Computed values

Formula; System; Theory; Remark; Thermodynamic transition level ε(-1/-2) relative to the 4H-SiC valence band maximum [eV]
interface-adjacent O vacancy in the SiO2/4H-SiC(11-20) heterostructure; interface 1, depth 2.0 Å into a-SiO2, 2 silicon neighbors; TASK; "one site in one model; a metastable level in HSE06; the defect moves or rebonds away from this site; a nearby site is lower; a lower state of another sort isn't counted; the carrier is trapped on other atoms nearby; not converged with the cell's size; the same calculation in HSE06 missed its lab check"; 1.81